With SevenNet-0 (machine-learned potential), we obtain for V2CGe [C2/m] (remark: doubtful: the cell is unstable against strain in DFT) a bulk modulus B$_{0}$ of 176 GPa. Measurements on V2CGe (MAX phase, P63/mmc) find a bulk modulus of 165 GPa. Calculations on MgZr$_{6}$Sn [P$\bar{6}$m2] with GGA-PBEsol yield a bulk modulus B$_{0}$ of 99 GPa. Calculations on Sr$_{3}$SeTe$_{2}$ [P$\bar{3}$m1] with PET-OMAD-S (machine-learned potential) yield a bulk modulus B$_{0}$ of 37 GPa. With PET-OMAD-S (machine-learned potential), we obtain for SrCa2Te3 [P-3m1] a bulk modulus B$_{0}$ of 35 GPa. With GGA-PBEsol, we obtain for InGa2Al3P6 [P3m1] a bulk modulus B$_{0}$ of 82 GPa. With GGA-PBEsol, we obtain for InAsSSe3 [P1] a bulk modulus B$_{0}$ of 21 GPa. With MACE-MPA-0 (machine-learned potential), we obtain for Pd$_{4}$Ni [I4/mmm] a bulk modulus B$_{0}$ of 156 GPa. With PET-MAD-S 1.6 (machine-learned potential), we obtain for Ta2GeSi3 [Amm2] a bulk modulus B$_{0}$ of 153 GPa. Calculations on Hf2Sn [I4/mcm] with GGA-PBEsol yield a bulk modulus B$_{0}$ of 123 GPa. With GGA-PBEsol, we obtain for BAl$_{6}$P$_{6}$As [R3m] a bulk modulus B$_{0}$ of 89 GPa. Calculations on MgSc$_{2}$SiO$_{6}$ [R3] with GGA-PBEsol yield a bulk modulus B$_{0}$ of 167 GPa. Calculations on TiNbTaC$_{3}$ [Imm2] with GGA-PBEsol yield a bulk modulus B$_{0}$ of 311 GPa. Calculations on Y$_{2}$OsAgC [P4/mmm] with MACE-MPA-0 (machine-learned potential) yield a bulk modulus B$_{0}$ of 114 GPa. Calculations on Sn2HfSiO8 [C2/m] with GGA-PBEsol yield a bulk modulus B$_{0}$ of 213 GPa. Calculations on Rb2CaZnF6 [Fm-3m] with SevenNet-l3i5+D3(BJ) (machine-learned potential) yield a bulk modulus B$_{0}$ of 60 GPa. Calculations on GeSSe [I2$_{1}$2$_{1}$2$_{1}$] with GGA-PBEsol yield a bulk modulus B$_{0}$ of 20 GPa. With r²SCAN, we obtain for Bi$_{2}$InTeSe$_{3}$Cl [Cm] a bulk modulus B$_{0}$ of 28 GPa. Calculations on Sn7Ge4Si [P3m1] with MACE-MPA-0 (machine-learned potential) yield a bulk modulus B$_{0}$ of 47 GPa. Calculations on Sc$_{2}$AlN$_{3}$ [P$\bar{3}$m1] with PET-MAD-S 1.6 (machine-learned potential) yield a bulk modulus B$_{0}$ of 214 GPa. Calculations on FrCdICl$_{2}$ [P4/mmm] with optPBE-vdW yield a bulk modulus B$_{0}$ of 27 GPa. With GGA-PBEsol, we obtain for Nb$_{3}$VW$_{2}$ [P3m1] a bulk modulus B$_{0}$ of 227 GPa. Calculations on InGa$_{2}$AsSb$_{2}$ [Cm] with GGA-PBEsol yield a bulk modulus B$_{0}$ of 52 GPa. With PET-OMat-S (machine-learned potential), we obtain for La2Ni [I4/mcm] a bulk modulus B$_{0}$ of 42 GPa. Calculations on Li2ZnSnSTe3 [Cm, #8] with PET-OMat-S (machine-learned potential) yield a bulk modulus B$_{0}$ of 30 GPa. Calculations on Ta$_{4}$Nb$_{7}$Mo [I4/mmm] with GGA-PBEsol yield a bulk modulus B$_{0}$ of 198 GPa. With SevenNet-l3i5 (machine-learned potential), we obtain for LaCoAs [I4$_{1}$md] a bulk modulus B$_{0}$ of 91 GPa. Calculations on Sr4AsBiO [I4mm] with GGA-PBEsol yield a bulk modulus B$_{0}$ of 43 GPa. With GGA-PBEsol, we obtain for Hg$_{6}$S$_{2}$Se$_{3}$Te [P3m1] a bulk modulus B$_{0}$ of 51 GPa. With PET-OMAD-S (machine-learned potential), we obtain for CrVO4-type TlPO$_{4}$ a bulk modulus B$_{0}$ of 69 GPa. With PET-OMAD-S (machine-learned potential), we obtain for Li$_{3}$TaSe$_{3}$S [Cm] a bulk modulus B$_{0}$ of 27 GPa. Calculations on Sr$_{3}$S$_{2}$Se [P$\bar{3}$m1] with GGA-PBEsol yield a bulk modulus B$_{0}$ of 50 GPa. With GGA-PBEsol, we obtain for AgNi$_{2}$Co$_{3}$ [P4/mmm] a bulk modulus B$_{0}$ of 201 GPa.